[r2SCAN+rVV10] unsupported (001) nanosheet comprising 6 cationic layers of t-ZrO2 (P42/nmc), O exchanged for NH on both surfaces at 1 per 26 Å² each, indexed to lattice parameters 3.6, 3.6 and 5.2 Å (remark: not checked against measurements; the bare film is only metastable; sensitive to the arrangement of H): ionization potential change ΔI compared with the bare slab (bulk valence band top to vacuum level, both faces averaged) = -0.99 eV
[RPBE on r2SCAN geometries] Al3Ni2 in P-3m1, vacancy-assisted zirconium migration, on the Ni sublattice, in a pair with one Ni vacancy (remark: not checked against measurements; a lower resting form in this method isn't counted; an upper bound; activation energies built on it missed their lab check): Em in the (001) plane = 2.09 eV, upper bound on the migration barrier for three-dimensional diffusion = 2.24 eV, energy of the highest solute–vacancy exchange transition state above the lowest-energy solute–vacancy pair = 1.26 eV
[r2SCAN] V2AlC (vanadium aluminium carbide) in P63/mmc, platinum diffusing interstitially: Pt magnetic moment at the saddle point = 0 Bohr magnetons, relaxation volume ΔV_rel at the transition state = 19.0 Å³, shortest Pt-Al interatomic distance at the saddle point = 2.24 Å, shortest Pt-V interatomic distance at the saddle point = 2.48 Å
[optB88-vdW//rev-vdW-DF2] the reaction NiCl2* + H* → NiCl* + HCl* on Al/Ni-terminated NiAl(110) precovered with 12.8 H per nm², 0.94 nm² cell (remark: this method puts whole depositions too far uphill; the layer rearranges into a higher form than its reference, and a lower one may exist): reaction energy at infinite separation of the adsorbed species = 0.87 eV
[harmonic transition-state theory on rev-vdW-DF2] CH3C(O)CHC(CH2)O ligand transfer from adsorbed Pt(CH3C(O)CHC(CH2)O)(acac) to the Pt(111) surface leaving adsorbed Pt(acac), acac: acetylacetonate (remark: this method missed its lab check on barriers; DFT didn't follow the whole path; the saddle is mainly another motion than the bond's breaking): log10 of the forward rate constant in s⁻¹ at 200 °C = 4.0, log10 of the forward rate constant in s⁻¹ at 300 °C = 6.0, log10 of the forward rate constant in s⁻¹ at 400 °C = 7.4, common logarithm of the rate constant of the back reaction in s⁻¹ per site, at 300 °C and unit coverages = 7.7
[r2SCAN] H_i near the HfO2/SiO2/Si0.75Ge0.25(001) interface (Si0.75Ge0.25 strained to Si), 0.6 Å into the Si0.75Ge0.25 from interface 1, the upper (001) face of Si0.75Ge0.25 against SiO2, bonded to 2 Si at charge +1, bonded to 1 Si at charge -1, Fermi level at the VBM of Si0.75Ge0.25, against H2 molecules (remark: one site in one model; not checked against measurements): formation energy of the defect with charge q = +1 = 0.82 eV, formation energy of the defect with charge q = 0 = 1.28 eV
[HISS] interstitial C near the SiO2/4H-SiC interfaces on both polar faces (model 3), 3.6 Å into the 4H-SiC from interface 2, the C face, (000-1), of 4H-SiC against SiO2, bonded to 1 C + 3 Si at charge +2, bonded to 1 C + 3 Si at charge -2 (remark: one site in one model; includes a wider rearrangement of the stack; not converged with the cell's size; its depth differs with its charge; the same calculation in HSE06 missed its lab check): spacing of the (q/q−1) and (q+1/q) charge transition levels, U_eff = ε(q/q−1) − ε(q+1/q), at q = -1 = 1.00 eV
[PBEsol ΔSCF on r2SCAN+rVV10 geometries] AlN(0001) surface with three F atoms per four surface Al atoms, Al atom (bonded to 3 Cl, and to 2 F of the surface) of intact adsorbed AlCl3, adsorption density 1.00 nm⁻² (remark: its lab check passed, but had no case like this; the slab has an unscreened polarization field; partly dissociated, with a bond stretched by over 18%; the slab's own field lowers the top's lines by roughly 0.55 eV against the substrate's; at best metastable, as a reacted form is lower; a bond of the surface opens): XPS chemical shift of Al 2p3/2 from the substrate component = 2.26 eV
[HSE06] monoclinic gallium sesquioxide, Ca_Ga-V_Ga complex, at Ga sites with 4 O neighbors (average 1.84 Å) and 6 O neighbors (average 2.00 Å), spin moment 1 μB in the -1 charge state and 0 μB in the -2 charge state (remark: one charge is never the lowest (negative U)): transition level ε(1-/2-) measured from the VBM = 2.50 eV, transition level ε(1-/2-) measured down from the CBM = 1.71 eV
[r2SCAN+rVV10] clean rutile TiO2(110) surface, top Ti atom (originally bonded to 5 O) carrying 3 SCH3 (the surface has 3 H on its O atoms), A = 1.15 nm² per surface cell (remark: a state may be metastable; sensitive to the slab's thickness): Bader net atomic charge (NAC) of Ti = 2.07 e, net Bader charge of all ligands = -1.35 e, Ti atom outward displacement = 2.36 Å, shortest Ti–surface bond length = 1.90 Å, residual coordination number of the Ti atom to the surface = 3
[ωB97M-V//ωB97X-D3(BJ)] precursor complex in the gas-phase ligand metathesis of TaH3(CH3O)2 with AlH3 giving TaH4(CH3O) and AlH2(CH3O), spin-zero state (remark: not checked against measurements): relative enthalpy ΔH at 298 K (isolated reactants taken as zero) = -160.3 kJ mol⁻¹
[B3LYP-D4/C-PCM] second transition state in the aqueous oxidation of the Si-Si bond of SiF-Si at a corner of a ten-atom cage cut from silicon and capped with H, as on a (111) face (a cluster model of silicon) by H2O2 with HF, 3 further explicit waters, etchant at 1 mol/L, its parts already together, multistep oxidation; at this point: Si-O forms, Si-Si breaks, O-O breaks and H transfer: interatomic distance r(Si-Si) for the bond to the departing group = 2.499 Å, imag. freq. (abs. value) = 316 cm⁻¹
[rev-vdW-DF2 with HSE06 band edges] PbZrO3 (lead(II) zirconate) in Pbam, C_i defect, using elemental reference phases for the atomic chemical potentials (remark: a lower state may be missing; not checked against measurements): defect formation energy with EF halfway between the VBM and CBM = 2.37 eV, most stable charge state with the Fermi level at midgap = 4 e
[HSE06] an O vacancy with added 2 H near the interface of amorphous Al2O3 on amorphous SiO2, 5.2 Å into the amorphous Al2O3 from interface 1 (remark: one site in one model; the passivant doesn't stay bonded at the defect; this method missed its lab check): Fermi-contact term A_iso for H-1, atom of highest spin density, q = +1 = 500.1 MHz
[r2SCAN] amorphous In-Ga-Zn oxide (In:Ga:Zn = 3:1:1), O atom (bonded to 2 In and 2 Zn; to 2 In and 1 Zn without the defect; 3.25 Å from the defect) at an O vacancy with one H 3.6 Å away (charge -1; as H on metal; the missing O was bonded to 2 In and 1 Zn; the metals nearest to the vacant site are In at 1.6 Å, In at 2.1 Å, In at 2.2 Å, Zn at 2.6 Å and Zn at 3.1 Å) (remark: not checked against measurements; a learned potential made the glass; it may ionize in a larger cell; metals trap two of the electrons, and in HSE06 such forms are almost never as stable as charge +1; without the cell's charged background, about 0.2 eV higher per unit of positive charge; with the core hole its sign may differ): O 1s BE shift (initial state only) vs. mean O BE of the defect-free film = -0.20 eV, initial-state chemical shift of the O 1s XPS binding energy from the same atom's defect-free value = 0.22 eV
[r2SCAN] In-Zn-O in the amorphous phase (In:Zn at. ratio 1:3), Zn atom (bonded to 4 O; 3.37 Å from the defect) at interstitial H (charge -1; as a hydroxyl; nearest metals In at 2.6 Å, Zn at 2.7 Å, In at 2.7 Å, Zn at 2.9 Å and Zn at 2.9 Å) (remark: not checked against measurements; a learned potential made the glass; it may ionize in a larger cell; metals trap two of the electrons, and in HSE06 such forms are almost never as stable as charge +1; includes a lasting rearrangement of the glass; without the cell's charged background, about 0.2 eV higher per unit of positive charge; with the core hole its sign may differ): Zn 1s BE shift (initial state only) vs. mean Zn BE of the defect-free film = 0.35 eV, initial-state chemical shift of the Zn 1s XPS binding energy from the same atom's defect-free value = 0.20 eV
[r2SCAN] GaAlAs2 (P-4m2) with Cd on 12.5% of the Ga sites (1.4×10²¹ cm⁻³), ordered alloy, periodic array of neutral dopants, at the undoped r2SCAN lattice (remark: the same calculation in HSE06 missed its lab check): spin-orbit correction to the optical mass of the rigid-band host at equal hole concentration = 19 %
[r2SCAN+rVV10] Al2O3 (amorphous, bare surface), Cl atom (bonded to Al) of intact adsorbed AlCl3, adsorption density 0.90 nm⁻² (remark: one small patch, and a learned potential made the glass; partly dissociated, with a bond stretched by over 18%; a bond of the surface opens): Cl-Al bond distance = 2.09 Å, height above the topmost non-hydrogen atom of the adsorbate-free surface = 2.9 Å
[r2SCAN+rVV10 on rev-vdW-DF2 geometries] unmodified copper (100), ordered monolayer of the thiol C6HF5S (R-SH → RS* + ½ H2, R = pentafluorophenyl), 2.63 × 10¹⁴ molecules/cm², 1 per cell (remark: this kind of calculation missed its lab check; without the metal adatoms that real thiolates bind; such changes were mostly too negative): work function shift ΔΦ on coating = 0.18 eV
[r2SCAN] In-Zn-O in the amorphous phase (In:Zn at. ratio 1:2), Zn atom (bonded to 4 O; 3.69 Å from the defect) at an O vacancy with one H 2.9 Å away (charge -1; as H on metal; the missing O was bonded to 4 Zn; the metals nearest to the vacant site are Zn at 1.5 Å, Zn at 1.6 Å, Zn at 1.8 Å, Zn at 2.3 Å and Zn at 3.2 Å) (remark: not checked against measurements; a learned potential made the glass; it may ionize in a larger cell; metals trap two of the electrons, and in HSE06 such forms are almost never as stable as charge +1; without the cell's charged background, about 0.2 eV higher per unit of positive charge; with the core hole its sign may differ): Zn 1s BE shift (initial state only) vs. mean Zn BE of the defect-free film = 0.26 eV, initial-state chemical shift of the Zn 1s XPS binding energy from the same atom's defect-free value = -0.04 eV
[ωB97X-D3(BJ)] reactant complex of the gas-phase abstraction TaH3Cp2 + O → TaH2Cp2 + OH, total spin 1: ΔS(298 K, 1 bar) relative to separated reactants = -116.1 J/(mol K), r_Ta–O (extra reactant–reactant bond) = 2.09 Å, Ta–O Mayer BO (additional inter-reactant bond) = 0.83, overall charge on the first reactant's atoms by Hirshfeld (stockholder) partitioning = 0.32 e, spin density summed over the first reactant's atoms = 1.07
[B3LYP-D4/C-PCM] cleavage of the Si–Si bond in the Si cluster model SiH2(SiH3)-SiH3 by aqueous OH⁻, no further explicit solvent waters, etchant at 1 M, associative pathway (remark: this method missed its lab check; with so few waters the barrier may be far off): increase in Gibbs energy at 25 °C across the pair of points setting the barrier in ωB97M-V = 31.1 kJ mol⁻¹
[r2SCAN+rVV10//rev-vdW-DF2] HCOOH* → COOH* + H* on Ir(211) already carrying 12.8 × 10¹⁴ F adatoms/cm², lateral cell area: 1.09 nm² (remark: the same calculation in rev-vdW-DF2 missed its lab check on clean surfaces' barriers; the layer rearranges into a higher form than its reference, and a lower one may exist): intrinsic activation energy of the surface step, from the adsorbed reactant = 1.17 eV, activation energy of the reverse reaction from the separately adsorbed products = 1.12 eV
[LDA on PBEsol geometries] Al (aluminium) in Fm-3m, randomly placed Cu atoms on Al sites, concentration of 5.8 per 100 host sites: DOS at EF = 0.37 states/(eV atom)